{"compound": "rhombohedral MoSeTe", "space_group": "R3m, No. 160", "system": "(0001) in-plane biaxial strain of -2.4%", "method": "DFT (LDA)", "E_strain [meV/atom]": 15.80, "mean in-plane stress (negative in compression) [GPa]": -4.956}
{"compound": "spinel lithium zinc niobate", "system": "(100) in-plane biaxial strain of +1%", "method": "SevenNet-0 (machine-learned potential)", "E_strain [meV/atom]": 1.291, "mean in-plane stress (negative in compression) [GPa]": 1.770}
{"compound": "orthorhombic Na2NiO2", "space_group": "Immm, No. 71", "system": "+2% strain applied along the [100] axis", "method": "DFT-PBEsol", "E_strain [meV/atom]": 3.399, "σ_uniaxial (tensile > 0) [GPa]": 4.471}
{"compound": "trigonal ordered Hg0.5Zn0.5S0.875Se0.125", "space_group": "P3m1, No. 156", "system": "uniaxial ε_[0001] = -4.5%, ε_⊥ = 0", "method": "PET-OMat-S (machine-learned potential)", "E_strain [meV/atom]": 17.15, "σ_uniaxial (tensile > 0) [GPa]": -5.213}
{"compound": "tetragonal CoRuGeSi", "space_group": "P4mm, No. 99", "system": "(110) in-plane biaxial strain of -3%", "method": "MACE-MPA-0 (machine-learned potential)", "E_strain [meV/atom]": 31.43, "mean in-plane stress (negative in compression) [GPa]": -13.91}
{"compound": "orthorhombic Fe3Co6InAl2", "space_group": "Immm, No. 71", "system": "(001) in-plane biaxial strain of -2.4%", "method": "MACE-MPA-0 (machine-learned potential)", "E_strain [meV/atom]": 19.17, "mean in-plane stress (negative in compression) [GPa]": -11.12}
{"compound": "rhombohedral MgFeO2", "space_group": "R-3m, No. 166", "system": "+3% strain applied along the [1-100] axis", "method": "PET-OMat-S (machine-learned potential)", "E_strain [meV/atom]": 3.974, "σ_uniaxial (tensile > 0) [GPa]": 4.989}
{"compound": "rhombohedral bismuth indate (BiInO3)", "space_group": "R32, No. 155", "system": "sheared by +2.25% between the [1-100] and [11-20] axes", "method": "PET-OMat-S (machine-learned potential)", "E_strain [meV/atom]": 1.164, "shear stress σ_s [GPa]": 1.102}
{"compound": "molybdenum dibromide dioxide (MoO2Br2)", "system": "freestanding sheet, both in-plane lattice constants changed by +0.5%", "method": "optB88-vdW", "E_strain [meV/atom]": 0.377, "mean in-plane 2D stress (positive = tensile) [N/m]": 0.454}
{"compound": "tetragonal ordered BaZr0.5Ti0.5O3", "space_group": "P4/mmm, No. 123", "system": "uniaxial ε_[001] = +2%, ε_⊥ = 0", "method": "DFT-r2SCAN", "E_strain [meV/atom]": 4.609, "σ_uniaxial (tensile > 0) [GPa]": 5.666}
{"compound": "rh-indium(III) oxide", "system": "(0001) in-plane biaxial strain of +1.5%", "method": "CHGNet 0.3.0 (machine-learned potential)", "E_strain [meV/atom]": 3.889, "mean in-plane stress (negative in compression) [GPa]": 2.977}
{"compound": "tetragonal ordered Hf0.5Ti0.5O2", "space_group": "P-421m, No. 113", "system": "sheared by +2.25% between the [100] and [001] axes", "method": "SevenNet-l3i5 (machine-learned potential)", "E_strain [meV/atom]": 1.789, "shear stress σ_s [GPa]": 2.179}
{"compound": "C", "system": "sheet, +2% uniaxial strain in its plane, at right angles to a shortest lattice vector, other dimensions held", "method": "DFT-PBE", "remark": "doubtful: the k-mesh, or the interpolation on it, may be too coarse", "E_strain [meV/atom]": 10.41, "uniaxial stress as force per unit width (positive for tension) [N/m]": 6.477}
{"compound": "monoclinic hafnium tetrachloride (HfCl4)", "space_group": "P2/c, No. 13", "system": "-3% strain applied along the [001] axis", "method": "PBE+D3(BJ)", "E_strain [meV/atom]": 2.954, "σ_uniaxial (tensile > 0) [GPa]": -1.043}
{"compound": "cubic Rb2AgInBr6", "space_group": "Fm-3m, No. 225", "system": "(001) in-plane biaxial strain of -1.2%", "method": "DFT-PBEsol", "E_strain [meV/atom]": 1.605, "mean in-plane stress (negative in compression) [GPa]": -0.690}
{"compound": "TiNb2TaC4", "space_group": "P2/m", "system": "+1.6% biaxial strain in the (010) plane, other dimensions held", "method": "PET-MAD-S 1.6 (machine-learned potential)", "E_strain [meV/atom]": 9.688, "mean in-plane stress (negative in compression) [GPa]": 8.629}